## diamond cubic Si [Fd-3m], Au on Si's site, charge -1
HSE06 results
remark: rough, as its electronic state depends on the k-points
Au–Si interatomic distance (4 closest Si neighbours): 2.39 Å